Relaxed structures from a DFT study of these cases:
- an O vacancy with added 2 H near the interface of amorphous Al2O3 on β-Ga2O3(-201)
- an O vacancy near the interface of amorphous Al2O3 on β-Ga2O3(-201)

They can include metastable forms and reference structures, such as a clean host or a free molecule. Learned potentials proposed many of the starting structures, and made any amorphous part.

A periodic cell (Al48Ga60H2O161, charge +4), relaxed in r2SCAN:
271
Lattice="10.5862 0 0 0.3246 10.5813 0 0 0 25.3893" pbc="T T T"
Al 0.436 9.946 0.035
Ga 5.917 8.699 0.126
Ga 3.645 6.668 0.247
Ga 7.798 0.164 0.446
Ga 9.854 2.26 0.372
Ga 1.69 4.234 0.461
O 3.377 4.858 0.791
O 5.414 6.956 0.758
O 0.983 2.653 1.032
O 7.604 9.056 0.959
O 0.411 5.519 1.064
O 4.74 9.975 1.084
O 9.565 0.481 1.158
O 6.169 4.042 1.198
O 8.38 6.14 1.159
O 6.639 1.455 1.271
O 3.849 1.913 1.27
O 2.569 7.72 1.261
O 10.464 8.506 1.29
O 1.823 10.441 1.301
O 8.734 3.394 1.358
Ga 6.415 5.901 2.026
Ga 4.314 3.778 2.113
Ga 2.055 1.608 2.245
Ga 1.018 7.194 2.248
Ga 8.669 8.03 2.185
Ga 3.18 9.283 2.18
Ga 5.037 0.806 2.458
Ga 7.245 2.911 2.54
Ga 9.342 4.958 2.491
Ga 10.824 10.116 2.633
O 2.725 3.232 3.143
O 4.91 5.327 3.128
O 7.093 7.372 3.125
O 3.296 0.377 3.306
O 9.881 6.72 3.255
O 5.485 2.526 3.356
O 7.654 4.638 3.377
O 2.056 6.042 3.421
O 4.27 8.191 3.404
O 1.473 8.836 3.401
O 9.233 9.454 3.431
O 0.607 1.084 3.474
O 10.5 3.92 3.536
O 6.45 10.25 3.487
O 8.32 1.762 3.598
Ga 3.762 6.506 3.97
Ga 5.968 8.536 4.015
Ga 1.629 4.374 4.068
Ga 7.779 0.1 4.163
Ga 9.999 2.266 4.163
Ga 9.767 6.864 5.134
Ga 3.203 0.499 5.169
Ga 5.388 2.631 5.22
Ga 7.573 4.751 5.231
Ga 1.391 8.936 5.247
O 4.907 0.937 5.725
O 9.28 5.19 5.736
O 7.087 3.063 5.768
O 0.858 7.265 5.75
O 3.073 9.413 5.761
O 4.232 3.83 5.941
O 1.492 4.475 5.935
O 6.417 5.949 5.942
O 3.67 6.597 5.872
O 8.62 8.038 5.944
O 5.871 8.697 5.897
O 7.696 0.245 6.003
O 2.072 1.698 5.965
O 9.879 2.376 6.008
O 10.804 10.149 5.98
Ga 4.864 5.369 6.931
Ga 7.065 7.471 6.942
Ga 4.111 8.333 6.944
Ga 0.518 1.115 6.974
Ga 8.121 2.008 7.024
Ga 2.691 3.238 6.958
Ga 10.302 4.126 6.993
Ga 1.91 6.217 6.96
Ga 9.247 9.566 6.972
Ga 6.27 10.463 6.976
O 9.336 0.752 8.012
O 6.567 1.419 8.027
O 0.937 2.878 7.994
O 8.753 3.546 8.04
O 3.123 5.002 7.981
O 0.368 5.633 8.024
O 5.299 7.104 7.972
O 2.545 7.756 7.971
O 7.481 9.204 7.987
O 4.736 9.868 7.988
O 1.543 0.062 8.24
O 3.729 2.188 8.218
O 5.899 4.316 8.222
O 8.086 6.415 8.232
O 10.269 8.518 8.245
Ga 3.257 0.492 8.734
Ga 1.395 8.944 8.749
Ga 5.419 2.634 8.766
Ga 7.59 4.744 8.793
Ga 9.79 6.828 8.774
Ga 0.832 3.001 9.832
Ga 3.027 5.113 9.834
Ga 5.223 7.206 9.822
Ga 7.397 9.314 9.831
Ga 9.241 0.864 9.85
O 2.515 3.448 10.436
O 0.329 1.338 10.466
O 4.702 5.561 10.463
O 6.892 7.659 10.466
O 9.062 9.783 10.475
O 3.17 0.611 10.614
O 4.06 8.395 10.606
O 1.289 9.06 10.632
O 6.243 10.517 10.616
O 8.104 2.049 10.691
O 5.344 2.748 10.652
O 10.273 4.168 10.684
O 7.506 4.85 10.683
O 1.875 6.296 10.655
O 9.693 6.936 10.667
Ga 1.406 0.23 11.598
Ga 6.515 1.48 11.603
Ga 3.59 2.378 11.626
Ga 0.316 5.724 11.642
Ga 2.512 7.829 11.607
Ga 10.136 8.684 11.645
Ga 4.688 9.935 11.567
Ga 8.703 3.613 11.657
Ga 5.74 4.494 11.701
Ga 7.931 6.574 11.694
O 2.935 9.575 12.634
O 4.803 1.15 12.695
O 2.066 1.748 12.656
O 4.179 3.915 12.69
O 6.372 6.021 12.74
O 8.597 8.091 12.714
O 10.762 10.227 12.686
O 6.984 3.263 12.771
O 9.138 5.33 12.8
O 0.726 7.482 12.755
O 7.499 0.424 12.898
O 9.724 2.567 12.945
O 1.33 4.682 12.887
O 5.695 8.898 12.876
O 3.484 6.848 12.968
Ga 9.224 0.852 13.294
Ga 0.886 2.97 13.265
Ga 7.408 9.286 13.337
Ga 3.023 5.133 13.431
Ga 5.198 7.231 13.441
Al 2.89 9.693 14.373
Al 4.764 1.197 14.457
Al 6.948 3.335 14.536
Al 0.603 7.578 14.528
Al 9.181 5.386 14.578
O 4.51 10.16 14.952
O 1.423 0.295 15.082
O 6.382 1.73 15.085
O 0.202 5.939 15.119
O 2.15 8.27 15.145
O 9.075 0.789 15.182
O 0.923 2.915 15.166
O 8.612 3.744 15.235
O 3.695 2.344 15.31
O 5.748 4.466 15.254
O 2.961 5.119 15.268
O 8.005 6.498 15.343
O 5.36 7.341 15.329
O 7.37 9.358 15.269
O 10.012 8.683 15.388
Al 10.768 10.301 15.841
Al 2.114 1.762 15.864
Al 7.235 0.445 15.963
Al 6.379 6.001 15.951
Al 10.004 2.885 16.111
Al 4.099 3.948 16.089
Al 8.476 8.014 16.242
Al 5.545 8.983 16.191
Al 1.408 5.222 16.427
Al 2.315 8.332 16.952
O 5.644 0.057 17.059
O 10.498 1.421 17.132
O 10.506 4.235 17.19
O 3.923 9.05 17.246
O 1.032 9.56 17.332
O 2.53 4.106 17.356
O 1.49 6.819 17.355
O 6.834 8.142 17.355
O 8.181 0.472 17.477
H 9.1 0.882 17.455
O 2.589 1.081 17.475
O 6.734 5.452 17.588
O 4.953 3.688 17.701
O 9.319 7.195 17.655
Al 4.068 0.139 17.877
Al 1.045 0.515 18.193
Al 8.191 6.036 18.391
Al 6.538 3.896 18.667
Al 3.605 4.214 18.707
Al 0.288 7.46 18.708
Al 10.166 4.169 18.919
O 8.396 4.297 18.927
Al 7.427 0.657 19.053
O 6.428 2.065 19.083
Al 6.59 8.296 19.122
O 4.305 0.512 19.635
O 3.875 5.691 19.595
O 10.617 5.812 19.571
O 1.978 8.051 19.559
O 4.867 8.405 19.68
O 7.511 6.894 19.768
O 7.495 9.672 19.783
O 0.963 0.266 19.863
O 0.398 2.96 19.887
O 10.166 8.678 19.886
O 8.859 1.191 19.991
O 3.357 3.01 19.995
Al 3.465 7.305 20.099
Al 5.009 2.2 20.223
O 5.76 4.054 20.319
H 8.47 1.753 20.696
Al 1.125 9.18 20.828
Al 4.353 9.772 20.776
Al 1.851 3.164 20.872
Al 10.552 1.358 20.963
Al 8.951 9.491 21.027
Al 4.939 5.423 21.193
Al 0.249 5.87 21.336
Al 7.921 6.515 21.46
O 1.602 4.734 21.696
O 2.832 9.506 21.705
O 9.17 5.259 21.844
O 4.017 6.946 21.751
O 10.488 10.308 21.843
O 5.435 1.722 21.91
O 1.508 1.862 21.958
O 6.306 6.28 22.036
O 0.833 7.402 21.967
O 8.592 8.031 22.029
O 5.489 9.437 22.057
O 9.409 2.263 22.22
O 7.748 0.064 22.261
O 4.27 4.37 22.536
Al 6.096 0.191 22.744
Al 5.419 7.72 22.822
Al 8.839 3.782 22.948
Al 5.517 3.18 22.984
Al 2.656 4.809 23.154
Al 9.184 0.693 23.258
O 7.125 3.751 23.491
Al 3.057 9.464 23.535
Al 1.705 1.762 23.711
Al 0.964 7.406 23.723
Al 8.575 8.26 23.813
O 6.845 7.978 23.977
O 3.034 0.58 24.073
O 2.095 3.447 24.124
O 4.226 8.231 24.146
O 2.221 6.193 24.162
O 9.86 7.034 24.25
O 1.478 9.004 24.215
O 0.186 1.058 24.32
O 9.742 4.161 24.406
O 9.374 9.749 24.365
O 5.229 2.447 24.519
O 6.158 10.554 24.474
O 8.215 1.685 24.652
Al 4.441 0.949 25.207
Al 6.826 2.88 25.268
Al 9.592 5.655 25.325

A periodic cell (Al48Ga60H2O161, charge +2), relaxed in r2SCAN:
271
Lattice="10.5862 0 0 0.3246 10.5813 0 0 0 25.3893" pbc="T T T"
Al 0.456 9.935 0.026
Ga 5.947 8.68 0.109
Ga 3.671 6.662 0.24
Ga 7.822 0.147 0.431
Ga 9.876 2.256 0.35
Ga 1.714 4.235 0.427
O 3.398 4.853 0.803
O 5.44 6.944 0.769
O 1.005 2.656 1.021
O 7.613 9.053 0.976
O 0.427 5.509 1.053
O 4.761 9.962 1.084
O 9.588 0.472 1.155
O 6.189 4.028 1.192
O 8.396 6.125 1.159
O 6.658 1.44 1.269
O 3.869 1.903 1.265
O 2.592 7.707 1.268
O 10.482 8.497 1.295
O 1.843 10.433 1.301
O 8.758 3.382 1.362
Ga 6.435 5.889 2.034
Ga 4.33 3.768 2.112
Ga 2.07 1.606 2.235
Ga 1.034 7.188 2.25
Ga 8.685 8.024 2.184
Ga 3.198 9.277 2.182
Ga 5.052 0.798 2.458
Ga 7.26 2.9 2.533
Ga 9.358 4.951 2.491
Ga 10.838 10.113 2.628
O 4.926 5.318 3.135
O 7.111 7.365 3.136
O 2.743 3.222 3.15
O 3.308 0.375 3.306
O 9.892 6.716 3.254
O 5.497 2.522 3.353
O 7.663 4.635 3.373
O 2.071 6.033 3.419
O 4.287 8.183 3.404
O 1.485 8.835 3.404
O 9.248 9.451 3.433
O 0.62 1.084 3.468
O 10.516 3.914 3.533
O 6.463 10.243 3.491
O 8.335 1.755 3.596
Ga 3.774 6.501 3.977
Ga 5.981 8.531 4.024
Ga 1.644 4.367 4.073
Ga 7.792 0.096 4.169
Ga 10.011 2.262 4.168
Ga 9.757 6.881 5.138
Ga 3.193 0.515 5.172
Ga 5.378 2.644 5.223
Ga 7.563 4.766 5.232
Ga 1.381 8.953 5.254
O 4.901 0.946 5.714
O 9.276 5.199 5.72
O 0.855 7.274 5.736
O 7.083 3.072 5.752
O 3.071 9.422 5.75
O 4.221 3.844 5.943
O 1.489 4.486 5.934
O 6.407 5.963 5.946
O 3.665 6.606 5.873
O 8.607 8.056 5.944
O 5.863 8.707 5.901
O 7.687 0.257 6.003
O 2.06 1.716 5.963
O 9.874 2.39 6.006
O 10.791 10.169 5.976
Ga 0.507 1.132 6.993
Ga 8.108 2.025 7.028
Ga 2.679 3.252 6.978
Ga 10.292 4.142 6.997
Ga 4.852 5.382 6.952
Ga 1.9 6.232 6.964
Ga 7.054 7.487 6.963
Ga 4.099 8.35 6.953
Ga 9.237 9.585 6.99
Ga 6.257 10.48 6.984
O 9.32 0.773 8.011
O 6.548 1.442 8.016
O 0.923 2.899 8
O 8.734 3.571 8.022
O 3.108 5.02 7.99
O 0.352 5.658 8.009
O 5.282 7.122 7.981
O 2.529 7.777 7.963
O 7.463 9.225 7.994
O 4.719 9.889 7.987
O 1.545 0.064 8.223
O 3.726 2.191 8.21
O 5.894 4.319 8.216
O 8.085 6.422 8.22
O 10.271 8.524 8.226
Ga 3.243 0.507 8.766
Ga 5.404 2.646 8.797
Ga 7.577 4.76 8.81
Ga 9.78 6.846 8.792
Ga 1.386 8.959 8.775
Ga 5.18 7.245 9.847
Ga 9.204 0.904 9.865
Ga 0.799 3.039 9.857
Ga 2.99 5.147 9.858
Ga 7.355 9.356 9.852
O 0.311 1.356 10.425
O 2.497 3.468 10.419
O 4.679 5.582 10.448
O 6.866 7.682 10.441
O 9.039 9.806 10.437
O 3.133 0.64 10.632
O 10.225 4.229 10.643
O 4.012 8.435 10.615
O 1.264 9.09 10.638
O 6.199 10.561 10.628
O 8.049 2.1 10.654
O 5.301 2.771 10.665
O 7.476 4.884 10.682
O 1.835 6.336 10.66
O 9.672 6.98 10.663
Ga 1.364 0.276 11.627
Ga 6.485 1.525 11.646
Ga 4.644 9.975 11.615
Ga 3.541 2.411 11.668
Ga 8.674 3.65 11.661
Ga 5.704 4.524 11.718
Ga 0.272 5.758 11.675
Ga 7.899 6.615 11.705
Ga 2.467 7.866 11.653
Ga 10.099 8.726 11.656
O 10.718 10.274 12.646
O 4.751 1.176 12.729
O 1.998 1.801 12.656
O 4.137 3.952 12.691
O 6.338 6.056 12.726
O 8.549 8.148 12.682
O 2.892 9.616 12.669
O 6.933 3.286 12.76
O 9.121 5.402 12.783
O 0.694 7.532 12.775
O 7.506 0.452 12.874
O 9.711 2.587 12.864
O 1.302 4.691 12.87
O 5.665 8.91 12.855
O 3.463 6.851 12.958
Ga 9.223 0.897 13.327
Ga 0.832 3.005 13.375
Ga 7.366 9.331 13.359
Ga 2.974 5.155 13.463
Ga 5.164 7.255 13.468
Al 2.811 9.752 14.43
Al 4.688 1.223 14.518
Al 6.898 3.376 14.551
Al 9.142 5.476 14.594
Al 0.568 7.649 14.575
O 4.47 10.169 14.978
O 6.328 1.752 15.074
O 8.546 3.862 15.118
O 0.183 5.989 15.12
O 2.164 8.256 15.148
O 1.314 0.271 15.152
O 9.068 0.958 15.184
O 0.756 2.954 15.22
O 7.284 9.434 15.233
O 5.686 4.513 15.253
O 2.9 5.085 15.284
O 5.336 7.356 15.327
O 3.547 2.322 15.351
O 8.007 6.625 15.371
O 9.991 8.759 15.405
Al 7.332 0.528 15.984
Al 1.886 1.758 16.006
Al 6.404 6.045 15.967
Al 4.055 3.909 16.098
Al 10.553 10.374 16.129
Al 9.712 2.787 16.21
Al 5.562 9.017 16.163
Al 1.343 5.173 16.433
Al 8.466 8.215 16.367
Al 2.344 8.306 16.94
O 5.706 0.081 17.107
O 0.141 1.399 17.112
H 8.23 2.313 17.073
O 10.441 4.226 17.198
O 6.77 8.095 17.345
O 3.956 9.036 17.263
O 8.715 10.292 17.253
O 2.536 4.099 17.401
O 1.512 6.792 17.358
O 1.047 9.466 17.443
O 2.643 1.038 17.538
O 6.812 5.353 17.547
O 4.992 3.579 17.691
O 9.322 7.222 17.694
Al 4.113 0.125 17.888
Al 1.117 0.439 18.245
Al 8.224 6.002 18.374
Al 6.664 3.752 18.593
Al 7.633 0.463 18.722
Al 3.672 4.137 18.711
Al 0.32 7.474 18.682
Al 10.189 4.147 18.927
O 8.434 4.315 19.04
O 6.605 1.915 19.063
Al 6.599 8.269 19.109
O 3.967 5.625 19.596
O 10.669 5.798 19.566
O 2.025 7.987 19.62
O 4.361 0.458 19.655
O 7.505 6.859 19.746
O 4.889 8.346 19.71
O 7.534 9.633 19.735
O 1.044 0.223 19.921
O 8.96 1.006 19.89
O 0.429 2.929 19.897
O 10.219 8.655 19.911
O 3.43 2.945 20.01
Al 3.51 7.229 20.11
Al 5.143 2.104 20.175
O 5.839 3.936 20.282
H 8.42 1.615 20.426
Al 1.907 3.116 20.848
Al 1.165 9.14 20.847
Al 4.379 9.722 20.778
Al 10.576 1.327 20.948
Al 8.972 9.498 20.969
Al 5.023 5.335 21.152
Al 0.305 5.845 21.314
Al 7.969 6.484 21.414
O 1.66 4.703 21.673
O 2.873 9.464 21.741
O 4.06 6.856 21.77
O 5.485 1.659 21.908
O 9.224 5.243 21.854
O 10.522 10.284 21.866
O 1.538 1.845 21.966
O 6.364 6.219 22.024
O 0.867 7.365 21.992
O 8.615 8.012 21.992
O 5.517 9.377 22.066
O 9.433 2.226 22.2
O 7.781 0.018 22.263
O 4.329 4.316 22.519
Al 6.129 0.138 22.724
Al 5.455 7.654 22.805
Al 8.875 3.752 22.917
Al 5.563 3.12 22.954
Al 2.718 4.793 23.118
Al 9.219 0.66 23.229
O 7.161 3.714 23.484
Al 3.09 9.432 23.546
Al 1.738 1.746 23.703
Al 0.991 7.372 23.734
Al 8.607 8.242 23.762
O 6.881 7.939 23.974
O 3.058 0.553 24.087
O 2.141 3.436 24.112
O 2.252 6.154 24.168
O 4.26 8.187 24.157
O 1.512 8.97 24.237
O 0.217 1.04 24.324
O 9.88 7.017 24.252
O 9.758 4.128 24.405
O 9.397 9.725 24.37
O 5.259 2.421 24.51
O 6.185 10.522 24.468
O 8.241 1.663 24.652
Al 4.471 0.929 25.203
Al 6.85 2.864 25.251
Al 9.602 5.633 25.316

A periodic cell (Al48Ga60H2O161, charge +2), relaxed in r2SCAN:
271
Lattice="10.5862 0 0 0.3246 10.5813 0 0 0 25.3893" pbc="T T T"
Ga 5.958 8.682 0.1
Al 0.465 9.903 0.06
Ga 3.683 6.662 0.242
Ga 7.817 0.153 0.443
Ga 9.875 2.241 0.378
Ga 1.725 4.237 0.419
O 3.407 4.853 0.802
O 5.453 6.945 0.766
O 1.012 2.658 1.012
O 7.612 9.062 0.988
O 0.447 5.519 1.051
O 4.762 9.967 1.081
O 9.594 0.464 1.162
O 6.192 4.032 1.2
O 8.409 6.138 1.165
O 6.659 1.449 1.274
O 3.869 1.905 1.267
O 2.601 7.708 1.269
O 10.491 8.491 1.303
O 1.844 10.433 1.304
O 8.764 3.389 1.361
Ga 6.435 5.894 2.042
Ga 4.332 3.771 2.119
Ga 2.075 1.611 2.237
Ga 8.686 8.026 2.19
Ga 3.205 9.278 2.184
Ga 1.045 7.187 2.26
Ga 5.051 0.8 2.462
Ga 7.261 2.906 2.541
Ga 9.359 4.956 2.496
Ga 10.843 10.116 2.648
O 4.927 5.321 3.138
O 7.114 7.367 3.141
O 2.744 3.225 3.15
O 3.307 0.375 3.307
O 9.898 6.717 3.259
O 5.497 2.524 3.356
O 7.665 4.639 3.375
O 2.078 6.032 3.422
O 4.292 8.183 3.404
O 1.49 8.836 3.41
O 9.249 9.454 3.435
O 0.623 1.093 3.466
O 10.521 3.915 3.529
O 6.465 10.245 3.49
O 8.34 1.755 3.59
Ga 3.779 6.503 3.986
Ga 5.984 8.533 4.029
Ga 1.646 4.368 4.078
Ga 7.792 0.099 4.172
Ga 10.013 2.267 4.173
Ga 9.755 6.879 5.144
Ga 3.191 0.514 5.176
Ga 5.375 2.643 5.229
Ga 7.561 4.766 5.238
Ga 1.382 8.949 5.264
O 4.901 0.943 5.712
O 7.084 3.068 5.747
O 9.277 5.194 5.718
O 0.856 7.269 5.736
O 3.073 9.418 5.749
O 4.216 3.844 5.942
O 1.487 4.483 5.936
O 6.402 5.962 5.945
O 3.664 6.604 5.877
O 8.604 8.055 5.942
O 5.862 8.706 5.902
O 7.686 0.256 6.004
O 2.056 1.715 5.961
O 9.872 2.388 6.008
O 10.789 10.169 5.972
Ga 0.504 1.13 6.997
Ga 8.105 2.022 7.031
Ga 2.676 3.249 6.982
Ga 10.289 4.139 7.001
Ga 4.849 5.379 6.957
Ga 1.897 6.229 6.969
Ga 7.051 7.485 6.966
Ga 4.097 8.347 6.959
Ga 9.233 9.584 6.992
Ga 6.254 10.477 6.987
O 9.317 0.77 8.011
O 6.543 1.44 8.013
O 0.92 2.895 8
O 8.729 3.569 8.02
O 3.104 5.016 7.992
O 0.347 5.656 8.008
O 5.278 7.118 7.982
O 2.524 7.775 7.961
O 7.459 9.222 7.993
O 4.715 9.887 7.987
O 1.544 0.058 8.218
O 3.724 2.184 8.207
O 5.892 4.312 8.212
O 8.083 6.415 8.214
O 10.269 8.518 8.219
Ga 3.239 0.503 8.77
Ga 5.4 2.642 8.801
Ga 7.573 4.756 8.813
Ga 9.775 6.843 8.794
Ga 1.38 8.956 8.777
Ga 9.195 0.897 9.869
Ga 0.793 3.032 9.86
Ga 2.983 5.138 9.863
Ga 5.171 7.239 9.85
Ga 7.345 9.349 9.854
O 0.305 1.347 10.417
O 2.492 3.457 10.417
O 4.674 5.573 10.445
O 6.861 7.673 10.435
O 9.031 9.797 10.43
O 3.125 0.635 10.631
O 8.037 2.096 10.646
O 10.216 4.222 10.637
O 4.001 8.43 10.61
O 1.25 9.084 10.634
O 6.188 10.556 10.624
O 5.293 2.763 10.666
O 7.468 4.876 10.682
O 1.825 6.329 10.656
O 9.662 6.973 10.66
Ga 1.349 0.27 11.628
Ga 6.477 1.518 11.649
Ga 4.634 9.969 11.617
Ga 3.533 2.401 11.673
Ga 8.667 3.64 11.66
Ga 5.696 4.514 11.72
Ga 0.262 5.751 11.674
Ga 7.891 6.606 11.704
Ga 2.455 7.859 11.651
Ga 10.087 8.721 11.657
O 10.701 10.271 12.644
O 4.743 1.166 12.732
O 1.988 1.792 12.655
O 4.128 3.945 12.687
O 6.329 6.046 12.723
O 8.538 8.139 12.678
O 2.873 9.604 12.656
O 6.924 3.275 12.759
O 9.114 5.391 12.776
O 0.68 7.525 12.771
O 5.661 8.896 12.843
O 7.502 0.442 12.867
O 9.706 2.574 12.855
O 1.293 4.68 12.865
O 3.453 6.84 12.951
Ga 9.211 0.891 13.351
Ga 0.822 2.995 13.378
Ga 7.358 9.325 13.355
Ga 2.964 5.145 13.464
Ga 5.154 7.245 13.463
Al 2.78 9.739 14.416
Al 4.673 1.2 14.527
Al 6.891 3.356 14.552
Al 9.136 5.459 14.587
Al 0.545 7.643 14.571
O 4.441 10.138 14.945
O 1.286 0.251 15.146
O 6.317 1.738 15.078
O 8.539 3.851 15.106
O 10.758 5.981 15.113
O 2.146 8.24 15.133
O 9.039 0.973 15.201
O 0.747 2.937 15.22
O 7.276 9.411 15.225
O 5.675 4.492 15.253
O 2.891 5.062 15.282
O 5.322 7.334 15.322
O 3.532 2.302 15.354
O 7.993 6.606 15.358
O 9.964 8.755 15.399
Al 7.263 0.492 16.023
Al 1.867 1.729 16.003
Al 6.393 6.022 15.96
Al 4.047 3.885 16.107
Al 5.53 9 16.147
Al 9.704 2.781 16.216
Al 10.497 10.372 16.151
Al 8.446 8.182 16.341
Al 1.346 5.162 16.432
Al 2.334 8.289 16.92
O 5.642 0.068 17.031
O 0.147 1.377 17.118
H 8.287 2.409 17.145
O 10.452 4.224 17.189
O 1.511 6.778 17.346
O 6.769 8.096 17.326
O 3.937 9.015 17.255
O 8.703 10.343 17.267
O 2.554 4.105 17.412
O 1.019 9.426 17.442
O 2.635 1.012 17.526
O 6.818 5.34 17.539
O 5.005 3.551 17.7
O 9.322 7.222 17.683
Al 4.104 0.11 17.884
Al 1.12 0.391 18.233
Al 8.216 6.013 18.369
Al 6.698 3.738 18.585
Al 3.694 4.129 18.72
Al 0.332 7.475 18.663
Al 7.804 0.542 18.826
Al 10.192 4.143 18.914
O 6.658 1.919 19.054
O 8.445 4.345 19.061
Al 6.624 8.326 19.085
O 4.385 0.47 19.645
O 4.021 5.622 19.587
O 10.69 5.789 19.554
O 2.06 7.944 19.621
O 7.503 6.898 19.72
O 4.912 8.371 19.696
O 7.538 9.675 19.728
O 1.195 0.146 19.912
O 0.428 2.894 19.863
O 10.271 8.626 19.928
O 9.116 0.777 19.951
O 3.436 2.951 20.031
Al 3.564 7.227 20.085
Al 5.183 2.1 20.161
O 5.867 3.925 20.29
Al 0.053 1.214 20.814
Al 1.89 3.123 20.831
Al 4.402 9.735 20.773
Al 1.22 9.078 20.862
Al 9.039 9.63 20.888
Al 5.063 5.338 21.145
Al 0.324 5.882 21.292
Al 7.987 6.583 21.379
H 8.571 2.074 21.494
O 1.652 4.711 21.664
O 4.097 6.862 21.757
O 2.911 9.449 21.757
O 5.507 1.667 21.91
O 9.223 5.323 21.851
O 10.601 10.306 21.918
O 1.456 1.873 21.959
O 6.404 6.236 22.015
O 0.905 7.383 21.999
O 8.64 8.1 21.96
O 9.258 2.323 22.148
O 5.548 9.389 22.06
O 7.821 0.071 22.297
O 4.338 4.334 22.517
Al 6.157 0.145 22.724
Al 5.478 7.665 22.793
Al 5.544 3.123 22.96
Al 8.805 3.927 22.954
Al 2.723 4.806 23.101
Al 9.259 0.602 23.271
O 7.127 3.755 23.512
Al 3.109 9.437 23.553
Al 1.734 1.756 23.687
Al 1.012 7.384 23.739
Al 8.628 8.261 23.725
O 6.907 7.948 23.968
O 3.054 0.568 24.08
O 2.146 3.445 24.096
O 2.27 6.161 24.166
O 9.897 7.038 24.241
O 4.284 8.195 24.157
O 0.196 1.089 24.307
O 1.531 8.978 24.254
O 9.756 4.184 24.39
O 9.422 9.713 24.395
O 5.256 2.42 24.515
O 6.191 10.527 24.469
O 8.249 1.669 24.661
Al 4.47 0.929 25.204
Al 6.844 2.865 25.264
Al 9.624 5.674 25.327
